{"formula": "V_O+F near the SiO2/Si0.75Ge0.25(110) interface, with the Si0.75Ge0.25 strained to Si", "case": "within non-crystalline SiO2, 0.3 Å from interface no. 1", "xc": "TASK", "remark": "one site in one model; a metastable level in HSE06; the same calculation in HSE06 missed its lab check", "(+1/0) charge transition level above the VBM of Si0.75Ge0.25 [eV]": 0.41, "(0/-1) charge transition level above the VBM of Si0.75Ge0.25 [eV]": 0.28}
{"formula": "Si vacancy with added H near the interface of pseudomorphic Si0.75Ge0.25 on Si(001)", "case": "distance from interface 1 into the Si: 3.4 Å", "xc": "r2SCAN", "remark": "one site in one model; one charge is only metastable; the same calculation in HSE06 missed its lab check", "(+1/0) charge transition level above the VBM of Si0.75Ge0.25 [eV]": -0.17, "(-1/-2) charge transition level above the VBM of Si0.75Ge0.25 [eV]": 0.72}